Computed values

Compound  Space group  Case  Method  Remark  Result
CaYCu2Ga4  #38  (110)-oriented surface, 7.1 Å film  PBEsol  doubtful  N(E) within ~0.2 eV of E_F 0.385 states/eV per atom
NiPt  #156  (11-20)-oriented surface, 4.0 Å film  PBEsol  -  N(E) within ~0.2 eV of E_F 1.718 states/eV per atom; degree of spin polarisation around E_F -72.12 %; maximum spin magnetic moment on a single atom 0.959 μB
Ta2Co6B  Fm-3m  C substituting for B, 1 in 4  r2SCAN+rVV10  -  N(E) within ~0.4 eV of E_F 0.475 states/eV per atom; M_tot per cell 3.029 μB; maximum spin magnetic moment on a single atom 0.304 μB
Hf4C3S  #166  -  r2SCAN  -  unit-cell edge length a 3.353 Å; c-axis lattice parameter 33.98 Å
Fe6CoGe  #166  -  r2SCAN  -  N(E) within ~0.4 eV of E_F 0.495 states/eV per atom; degree of spin polarisation around E_F -31.88 %; maximum spin magnetic moment on a single atom 2.947 μB
LaAu2Ge2  I4/mmm  -  HSE06  -  N(E) within ~0.4 eV of E_F 0.224 states/eV per atom
SrIn5  #216  -  r2SCAN  -  N(E) within ~0.4 eV of E_F 0.522 states/eV per atom
Sc3AsSeS  #44  -  PET-OMAD-S (machine-learned potential)  -  bulk modulus 92 GPa
FeIr4Al3  P4/mmm  neutral Ir vacancy, 32-atom cell  OFR2  -  N(E) within ~0.4 eV of E_F 0.419 states/eV per atom; degree of spin polarisation around E_F -35.64 %; M_tot per cell 16.88 μB; maximum spin magnetic moment on a single atom 3.245 μB
MgAuZn2  #119  (100)-oriented surface, 12.2 Å film  HSE06  -  computed bandgap 0.00 eV
Ta4W5Mo  P4/mmm  -  BEEF-vdW  -  N(E) within ~0.2 eV of E_F 0.547 states/eV per atom
Ag2CdSnS3Se  #8  -  MACE-MPA-0 (machine-learned potential)  -  formation energy -0.35 eV/atom
Mg3N2  R-3c  (11-20) surface, 10.8 Å film  HSE06  -  CBM depth below vacuum 1.92 eV
PdNiAuIn2  #156  (11-20)-oriented surface, 6.5 Å film  vdW-DF-C09  -  workfunction 4.41 eV
BaSrAl4  #216  potassium atom occupying a strontium lattice site, 1 in 4  SG4  -  substitution energy 1.37 eV
HfNbV2O8  #8  -  r2SCAN  -  unit-cell edge length a 12.59 Å; lattice parameter b 3.861 Å; c-axis lattice parameter 6.649 Å